Calculations on NiPd6Pt2 (space group C2/m) with r²SCAN yield a mean atoms-in-molecules (AIM) basin volume for Ni of 10.6 Å^3, a mean atoms-in-molecules (AIM) basin volume for Pd of 14.6 Å^3 and a mean atoms-in-molecules (AIM) basin volume for Pt of 16.8 Å^3.
With r2SCAN+rVV10, we obtain for Ba4Pt (space group Cmce, no. 64) a mean atoms-in-molecules (AIM) basin volume for Ba of 53.6 Å^3 and a mean atoms-in-molecules (AIM) basin volume for Pt of 48.4 Å^3.
Calculations on KF5 (space group P-1) with r²SCAN yield a mean atoms-in-molecules (AIM) basin volume for K of 20.0 Å^3 and a mean atoms-in-molecules (AIM) basin volume for F of 14.2 Å^3.
With r²SCAN, we obtain for TiV6Sn6 (space group P6/mmm, no. 191) a mean atoms-in-molecules (AIM) basin volume for Ti of 13.1 Å^3, a mean atoms-in-molecules (AIM) basin volume for V of 12.6 Å^3 and a mean atoms-in-molecules (AIM) basin volume for Sn of 24.6 Å^3.
Calculations on La2AlSi (space group Amm2) with r²SCAN yield a mean atoms-in-molecules (AIM) basin volume for La of 26.8 Å^3, a mean atoms-in-molecules (AIM) basin volume for Al of 23.6 Å^3 and a mean atoms-in-molecules (AIM) basin volume for Si of 33.5 Å^3.
With r²SCAN, we obtain for CeAuSiH (space group P-3m1, no. 164) a mean atoms-in-molecules (AIM) basin volume for Ce of 20.1 Å^3, a mean atoms-in-molecules (AIM) basin volume for Au of 25.8 Å^3, a mean atoms-in-molecules (AIM) basin volume for Si of 15.1 Å^3 and a mean atoms-in-molecules (AIM) basin volume for H of 6.8 Å^3.
Calculations on BaIn2PaCl8 (space group Pmmm, no. 47) with r2SCAN+rVV10 yield a mean atoms-in-molecules (AIM) basin volume for Ba of 26.6 Å^3, a mean atoms-in-molecules (AIM) basin volume for In of 28.9 Å^3, a mean atoms-in-molecules (AIM) basin volume for Pa of 19.6 Å^3 and a mean atoms-in-molecules (AIM) basin volume for Cl of 30.4 Å^3.
With r2SCAN+rVV10, we obtain for La3GaO (space group C2/m) a mean atoms-in-molecules (AIM) basin volume for La of 33.1 Å^3, a mean atoms-in-molecules (AIM) basin volume for Ga of 30.8 Å^3 and a mean atoms-in-molecules (AIM) basin volume for O of 15.1 Å^3.
With r2SCAN+rVV10, we obtain for KLiRuCl6 (space group P-31c, no. 163) a mean atoms-in-molecules (AIM) basin volume for K of 21.7 Å^3, a mean atoms-in-molecules (AIM) basin volume for Li of 3.5 Å^3, a mean atoms-in-molecules (AIM) basin volume for Ru of 12.5 Å^3 and a mean atoms-in-molecules (AIM) basin volume for Cl of 31.3 Å^3.
With r2SCAN+U, we obtain for cobalt(III) fluoride (space group P3121, no. 152) a mean atoms-in-molecules (AIM) basin volume for Co of 7.1 Å^3 and a mean atoms-in-molecules (AIM) basin volume for F of 14.7 Å^3.
Calculations on MnRhSbO6 (space group C2/c, no. 15) with r2SCAN+U yield a mean atoms-in-molecules (AIM) basin volume for Mn of 8.4 Å^3, a mean atoms-in-molecules (AIM) basin volume for Rh of 10.7 Å^3, a mean atoms-in-molecules (AIM) basin volume for Sb of 9.0 Å^3 and a mean atoms-in-molecules (AIM) basin volume for O of 11.7 Å^3.
Calculations on Li2AgNpSe4 (space group P2/m, no. 10) with r²SCAN yield a mean atoms-in-molecules (AIM) basin volume for Li of 3.9 Å^3, a mean atoms-in-molecules (AIM) basin volume for Ag of 18.6 Å^3, a mean atoms-in-molecules (AIM) basin volume for Np of 19.8 Å^3 and a mean atoms-in-molecules (AIM) basin volume for Se of 32.4 Å^3.
Calculations on NiAs2O (space group C2/m, no. 12) with r²SCAN yield a mean atoms-in-molecules (AIM) basin volume for Ni of 10.2 Å^3, a mean atoms-in-molecules (AIM) basin volume for As of 22.1 Å^3 and a mean atoms-in-molecules (AIM) basin volume for O of 12.7 Å^3.
With r²SCAN, we obtain for CaCrPa2O8 (space group Cmmm, no. 65) a mean atoms-in-molecules (AIM) basin volume for Ca of 11.9 Å^3, a mean atoms-in-molecules (AIM) basin volume for Cr of 7.2 Å^3, a mean atoms-in-molecules (AIM) basin volume for Pa of 16.0 Å^3 and a mean atoms-in-molecules (AIM) basin volume for O of 14.1 Å^3.
Calculations on Tl3Y3USe8 (space group R-3m, no. 166) with r2SCAN+rVV10 yield a mean atoms-in-molecules (AIM) basin volume for Tl of 31.6 Å^3, a mean atoms-in-molecules (AIM) basin volume for Y of 15.3 Å^3, a mean atoms-in-molecules (AIM) basin volume for U of 20.7 Å^3 and a mean atoms-in-molecules (AIM) basin volume for Se of 35.8 Å^3.
With r²SCAN, we obtain for YB (space group P4/mmm) a mean atoms-in-molecules (AIM) basin volume for Y of 23.1 Å^3 and a mean atoms-in-molecules (AIM) basin volume for B of 13.9 Å^3.